Calculated properties

LuScCu2O2Se2 (space group P4mm), at 5 GPa; HSE06; computed lowest direct band-gap energy E_dir: 2.521 eV